Simulation summary

Within MS-B86bl, ZrV6MnFe (space group Cm) (remark: doubtful: it includes the strain energy of another functional's geometry) is found to have an energy of mixing from ZrV6Mn2 and ZrV6Fe2 in the C2/m structure of -1.001 meV/atom.